DFT results

| formula | case | theory | remark | result |
|---|---|---|---|---|
| Si(100)-(2×1), with one F on each dimer atom | etch step (*Si)2(*SiF)GeF + HF(g) → (*Si)2GeF2 + *SiHF (HF breaking the Ge-Si dimer bond; Ge in place of the reacting Si atom), 1.18 nm² cell | transition-state theory on HSE06-D3(BJ)//r²SCAN+rVV10 | r2SCAN+rVV10 missed its lab check on barriers | log10 of the rate of crossing the barrier in s⁻¹ (from the gas at 1 Torr, per free site, 25 °C) -18.4; log10 of the rate of crossing the barrier in s⁻¹ (from the gas at 1 Torr, per free site, 250 °C) -9.2; log10 of the rate of crossing the barrier in s⁻¹ (from the gas at 1 Torr, per free site, 600 °C) -4.2; log10 of the rate constant of crossing the barrier in s⁻¹ (from the adsorbed state, 25 °C) -13.5; log10 of the rate constant of crossing the barrier in s⁻¹ (from the adsorbed state, 250 °C) -2.1; log10 of the rate constant of crossing the barrier in s⁻¹ (from the adsorbed state, 600 °C) 3.9 |
| amorphous SiO2 with 4.1 F per nm² | ligand transfer F* + SiHCl(CH3)2 → Cl* + SiHF(CH3)2, which hands Cl to a top Si atom (originally bonded to 3 O and 1 F), 1.45 nm² cell | transition-state theory on ωB97M-V//r²SCAN+rVV10 | r2SCAN+rVV10 missed its lab check on barriers; one patch of a glass that a learned potential made | log10 of the rate of crossing the barrier in s⁻¹ (from the gas at 1 Torr, per free site, 150 °C) -16.3; log10 of the rate of crossing the barrier in s⁻¹ (from the gas at 1 Torr, per free site, 250 °C) -13.1; log10 of the rate of crossing the barrier in s⁻¹ (from the gas at 1 Torr, per free site, 350 °C) -11.0; log10 of the rate constant of crossing the barrier in s⁻¹ (from the adsorbed state, 150 °C) -9.7; log10 of the rate constant of crossing the barrier in s⁻¹ (from the adsorbed state, 250 °C) -5.6; log10 of the rate constant of crossing the barrier in s⁻¹ (from the adsorbed state, 350 °C) -2.8 |
| otherwise H-passivated Ge(110) surface | reaction Si2H6(g) → Si2H5* + H* (dissociative adsorption) at two bonded surface atoms (bare Ge and bare Ge), 1.36 nm² supercell | transition-state theory on r²SCAN+rVV10 | this method missed its lab check on barriers | log10 of the rate of crossing the barrier in s⁻¹ (from the gas at 1 Torr, per free site, 300 °C) -0.9; log10 of the rate of crossing the barrier in s⁻¹ (from the gas at 1 Torr, per free site, 400 °C) -0.5; log10 of the rate of crossing the barrier in s⁻¹ (from the gas at 1 Torr, per free site, 500 °C) -0.2; log10 of the rate constant of crossing the barrier in s⁻¹ (from the adsorbed state, 300 °C) 6.2; log10 of the rate constant of crossing the barrier in s⁻¹ (from the adsorbed state, 400 °C) 7.1; log10 of the rate constant of crossing the barrier in s⁻¹ (from the adsorbed state, 500 °C) 7.7 |
| 4H-polytype SiC, (000-1) surface with bilayer steps, remaining dangling bonds terminated by H | reaction GeH4(g) → GeH3* + H* (dissociative adsorption) at two neighbouring atoms of a step's edge (bare Si and bare Si), 2.62 nm² supercell | transition-state theory on ωB97M-V//r²SCAN+rVV10 | r2SCAN+rVV10 missed its lab check on barriers; a barrierless path may exist; a spin crossing wasn't calculated; a structure isn't fully relaxed; its electronic state is in doubt | log10 of the rate of crossing the barrier in s⁻¹ (from the gas at 1 Torr, per free site, 1100 °C) 3.7; log10 of the rate of crossing the barrier in s⁻¹ (from the gas at 1 Torr, per free site, 1350 °C) 3.8; log10 of the rate of crossing the barrier in s⁻¹ (from the gas at 1 Torr, per free site, 1600 °C) 3.8 |
| hydroxylated wurtzite ZnO(10-10), with 3.0 terminal OH, 3.0 bridging OH and 3.0 H2O per nm² | reaction O-H* + TiCl4 → O-TiCl3* + HCl (first ligand exchange), 1.34 nm² supercell | transition-state theory on rev-vdW-DF2//r²SCAN+rVV10 | r2SCAN+rVV10 missed its lab check on barriers; a lower path may exist; other bonds change too | log10 of the rate of crossing the barrier in s⁻¹ (from the gas at 1 Torr, per free site, 400 °C) 4.4; log10 of the rate constant of crossing the barrier in s⁻¹ (from the adsorbed state, 100 °C) 3.7; log10 of the rate constant of crossing the barrier in s⁻¹ (from the adsorbed state, 200 °C) 5.7; log10 of the rate constant of crossing the barrier in s⁻¹ (from the adsorbed state, 300 °C) 7.0; log10 of the rate constant of crossing the barrier in s⁻¹ (from the adsorbed state, 400 °C) 7.9 |
| clean Si(001)-2×1 | reaction SiH4(g) → SiH3* + H* (dissociative adsorption; SiH3 goes to the Ge atom and H to the Si atom) at the two atoms of one dimer (bare Si and bare Ge), 2.36 nm² cell | transition-state theory on rev-vdW-DF2//r²SCAN+rVV10 | r2SCAN+rVV10 missed its lab check on barriers | log10 of the rate of crossing the barrier in s⁻¹ (from the gas at 1 Torr, per free site, 400 °C) 2.3; log10 of the rate of crossing the barrier in s⁻¹ (from the gas at 1 Torr, per free site, 600 °C) 2.5; log10 of the rate of crossing the barrier in s⁻¹ (from the gas at 1 Torr, per free site, 800 °C) 2.7; log10 of the rate of crossing the barrier in s⁻¹ (from the gas at 1 Torr, per free site, 1000 °C) 2.8; log10 of the rate constant of crossing the barrier in s⁻¹ (from the adsorbed state, 400 °C) 9.2; log10 of the rate constant of crossing the barrier in s⁻¹ (from the adsorbed state, 600 °C) 9.9 |
| clean GaN(10-10) surface | etch step CHF3(g) → CF2 (near the surface, with no covalent bond to it) + F (on 1 Ga) + H (on 1 N) (CHF3 breaking its C-F bond), cell area 0.99 nm² | transition-state theory on RPBE//r²SCAN+rVV10 | not checked against measurements | log10 of the rate of crossing the barrier in s⁻¹ (from the gas at 1 Torr, per free site, 25 °C) -7.2; log10 of the rate of crossing the barrier in s⁻¹ (from the gas at 1 Torr, per free site, 250 °C) -3.1; log10 of the rate of crossing the barrier in s⁻¹ (from the gas at 1 Torr, per free site, 600 °C) -0.7 |
| β-Si3N4(0001) bearing 6.0 NH2 groups and 6.0 NH groups per nm² | reaction N-Hf(C5H5)(NMe2)2* + N2H4 → N-Hf(C5H5)(NMe2)(NHNH2)* + HNMe2 (co-reactant's ligand exchange; following N-H* + HfCp(NMe2)3 → N-Hf(C5H5)(NMe2)2* + HNMe2; the grafted Hf is bonded to one NH of the surface), 1.50 nm² supercell | transition-state theory on RPBE//r²SCAN+rVV10 | r2SCAN+rVV10 missed its lab check on barriers | log10 of the rate of crossing the barrier in s⁻¹ (from the gas at 1 Torr, per free site, 100 °C) -15.4; log10 of the rate of crossing the barrier in s⁻¹ (from the gas at 1 Torr, per free site, 200 °C) -11.8; log10 of the rate of crossing the barrier in s⁻¹ (from the gas at 1 Torr, per free site, 300 °C) -9.4; log10 of the rate of crossing the barrier in s⁻¹ (from the gas at 1 Torr, per free site, 400 °C) -7.6 |